Calculations on the aqueous cleavage of the Si-Si bond of SiF-Si across the dimer of a nine-atom cage cut from Si(100) and capped with H (a cluster model of silicon) by F⁻ (microsolvated by 3 extra waters, 1 mol/L etchant, associative route) with LC-ωPBE-D3(BJ)/SMD//B3LYP-D4 (remark: this method missed its lab check) yield a free energy of the pre-reaction complex with respect to the isolated reactants at 25 °C of 35.1 kJ mol⁻¹, a relative Gibbs energy of intermediate 1 (adduct, 25 °C, separated reactants = 0) of 32.7 kJ mol⁻¹, a ΔG(IM2) relative to isolated reactants (bond cleaved, new group on central atom, T = 25 °C) of 55.9 kJ mol⁻¹, a Gibbs free energy change ΔG from the free reactants to the 3rd intermediate (bond broken, central atom bearing a new group) at 25 °C of 52.5 kJ mol⁻¹, a G$_{rel}$ of the 4th TS (H transfer, 25 °C, zero at separated reactants) of 60.7 kJ mol⁻¹ and a G(product complex) − G(separated reactants) at 25 °C of -73.2 kJ mol⁻¹.

Calculations on the P42/mnm phase of SnO$_{2}$ in which bismuth substitutes for 2.08% of the tin atoms (5.7×10²⁰ dopants per cm³) (periodically repeated neutral dopants, lattice constants fixed at the undoped r2SCAN values, no SOC) with LAK on r²SCAN geometries (remark: not checked against measurements) yield a conduction electron group velocity as a fraction of the undoped band's at the filling level for one electron per dopant atom, corrected for folding by the dopant superlattice of 0.92, an unfolded conduction-band spectral weight at the Fermi level expected for one electron per dopant of 80 %, a Bi-projected weight of the conduction band at the E$_{F}$ expected for one electron per dopant of 2.9 % and a contribution of the replaced host atom to the conduction band before doping, at the Fermi level for one electron per dopant of 1.2 %.

With r²SCAN-D4//ωB97X-D3(BJ), we obtain for the gas-phase dissociative electron attachment e⁻ + SiF2(NHtBu) → SiF(NHtBu) + F⁻ (remark: not checked against measurements) a thermodynamic threshold energy at 0 K of 1.50 eV.

Calculations on the elementary step MoO$_{2}$I$_{2}$* + H* → MoO$_{2}$I* + HI* on Mo(321) with harmonic transition-state theory on rev-vdW-DF2 (remark: this method missed its lab check on barriers; only an estimate, as no saddle converged) yield a base-10 logarithm of the per-site forward rate constant in s⁻¹ at 200 °C and unit coverages of -10.9, a base-10 logarithm of the per-site forward rate constant in s⁻¹ at 300 °C and unit coverages of -6.6 and a base-10 logarithm of the per-site forward rate constant in s⁻¹ at 400 °C and unit coverages of -3.5.

With ωB97M-V//r²SCAN+rVV10, we obtain for the reaction O-H* + PH3 → O-PH2* + H2 on methylated a-SiO$_{2}$ (SiOCH model) with 2.8 Si-CH$_{3}$ and 1.4 OH per nm² (surface cell area 1.45 nm²) (remark: r2SCAN+rVV10 missed its lab check on barriers; one patch of a glass that a learned potential made; the slab may have a lower form) a reaction barrier from the adsorbed state of 3.21 eV and an E$_{TS}$ − E(separated reactants) of 2.80 eV.

Calculations on the etch step *Hf + *OH + HF(g) + H2O(g) → *Hf-F + H2O(g) + H2O(g) (HF turning OH into H2O, with H2O as the proton's relay) on hydroxylated HfO$_{2}$($\bar{1}$11) in the monoclinic phase, with terminal OH at 2.3 per nm², bridging OH at 2.3 per nm² and H$_{2}$O at 2.3 per nm² (1.31 nm² supercell) with ωB97M-V//r²SCAN+rVV10 (remark: not checked against measurements) yield a coadsorption energy of the two molecules before reaction (negative = bound) of -1.68 eV, a ΔE$_{rxn}$ (separated reactants → separated products) of -0.31 eV, a ΔE (separated reactants → separated products, best site) of -0.48 eV and a reaction energy before product desorption, relative to the separated reactants of -2.16 eV.

With harmonic transition-state theory on r²SCAN+rVV10//rev-vdW-DF2, we obtain for the reaction BBB* → B2* + B* on Ir(211) (remark: the same calculation in rev-vdW-DF2 missed its lab check on barriers; the saddle has no imaginary mode on a rigid slab; the surface itself rearranges; the barrier may be too low, as DFT didn't follow the whole path) a log10 k$_{f}$(200 °C) in s⁻¹ of 10.0, a log10 k$_{f}$(300 °C) in s⁻¹ of 10.5, a log10 k$_{f}$(400 °C) in s⁻¹ of 10.8 and a log10 of the reverse rate constant in s⁻¹ at 300 °C, per site at unit coverages of 1.3.

Calculations on cleavage through a sheet of Ni on Fe sites in the (110) plane of Fe in Im-3m (4.55 Ni per nm² or 1 per 4 primitive cells of the plane, neutral cell, cut between atomic planes 1.97 Å apart) with r²SCAN on rescaled PBEsol geometries (remark: not checked against measurements) yield a change in work of separation per Ni solute atom vs. the undoped crystal, without surface relaxation of -0.16 eV, a critical cleavage stress σ$_{c}$ for rigid separation, estimated at the PBEsol peak-stress opening of 32.9 GPa and an estimated change in peak cohesive stress (σ$_{max}$ − σ$_{max}$,pure)/σ$_{max}$,pure at the PBEsol peak-traction opening of -0.5 %.

Calculations on a Pbcn TiO$_{2}$ (001) slab model (α-PbO$_{2}$ prototype, 4 cation layers, no substrate) (indices defined for lattice constants 4.5, 5.5, 4.9 Å, nothing adsorbed) with HSE06 on r²SCAN+rVV10 geometries (remark: not checked against measurements; the k-mesh can miss a band edge) yield an E$_{ea}$ relative to the bulk conduction-band edge (mean of both sides) of 3.97 eV.

With PBEsol on r²SCAN+rVV10 geometries, we obtain for a vacuum-separated Hf$_{0.5}$Zr$_{0.5}$O$_{2}$ (110) slab containing 8 cation planes and constructed from the non-centrosymmetric orthorhombic structure (space group Pca2_1) (c-axis polarization, alternating hafnium and zirconium planes, HF uptake of 3 per 37 Å² per side) (remark: not checked against measurements) a γ$_{surf}$ (mean of both faces, relative to the crystal and free HF at 0 K) of -0.98 J/m^2, an E − E$_{ref}$ (ref.: bulk monoclinic P21/c with isolated HF at 0 K) of -226.7 meV per cation, an energy of the parent bulk crystal relative to the bulk monoclinic (P21/c) phase of 55.8 meV per cation and a [E(slab + n HF) − E(bare slab) − n E(HF)]/n of -1.972 eV.

Calculations on CH$_{3}$CCH* -> CH$_{3}$CC* + H* on γ-TiAl(110) with Al termination with harmonic transition-state theory on RPBE//rev-vdW-DF2 yield a log10 k$_{f}$(200 °C) in s⁻¹ of 8.6, a log10 k$_{f}$(300 °C) in s⁻¹ of 9.4, a log10 k$_{f}$(400 °C) in s⁻¹ of 10.0, a log10 of the reverse rate constant in s⁻¹ at 300 °C, per site at unit coverages of 6.5 and a log₁₀ of the surface reaction probability per collision from the gas phase at 300 °C of 0.0.

With PBE0-D3(BJ)//ωB97X-D3(BJ), we obtain for the gas-phase dissociative ionization e⁻ + ZnMe(vinyl) → Zn(vinyl) + CH3⁺ + 2 e⁻ (remark: not checked against measurements) a thermodynamic threshold energy at 0 K of 13.08 eV.

With CCSD(T)//ωB97X-D3(BJ), we obtain for the gas-phase DEA reaction OsO$_{2}$ + e⁻ → OsO⁻ + O (remark: not checked against measurements; some of this molecule's thresholds have a large triples correction) a thermodynamic threshold energy at 0 K of 4.42 eV.

With LAK on r²SCAN geometries, we obtain for InGaZnO4 (R3m) with Sb on 6.25% of the Zn sites (7.7×10²⁰ cm⁻³) (crystal with Ga and Zn in separate layers, periodic array of neutral dopants, at the undoped r2SCAN lattice, site symmetry m, no spin-orbit coupling) (remark: not checked against measurements) a doping-induced shift of the lowest level of the split conduction band edge of -0.882 eV, a spectral weight of the lowest level of the split conduction band edge of 35 %, a shift of the second-lowest split CBM level upon doping of 0.361 eV and a CB-edge spectral weight in the 2nd-lowest split level of 64 %.

Calculations on the reaction Al(hfac)(CH3)* → Al(CH3)* + hfac* on Cu(111) (hfac: hexafluoroacetylacetonate) with harmonic transition-state theory on optB88-vdW//rev-vdW-DF2 (remark: the same calculation in rev-vdW-DF2 missed its lab check on barriers) yield a log10 k$_{f}$(200 °C) in s⁻¹ of -4.1, a log10 k$_{f}$(300 °C) in s⁻¹ of -0.8, a log10 k$_{f}$(400 °C) in s⁻¹ of 1.4 and a log10 of the reverse rate constant in s⁻¹ at 300 °C, per site at unit coverages of 13.1.

Calculations on the third transition state in the aqueous cleavage of the Zr-O bond of Zr(OH)3-OZr(OH)3 (a cluster model of ZrO2) by two HF (3 further explicit waters, etchant at 1 mol/L, its parts already together, a path on which the metal first binds the new group; at this point: 2 H transfers) with B3LYP-D4/C-PCM yield a Zr–O distance to the leaving group of 2.304 Å and an imaginary frequency magnitude of 666 1/cm.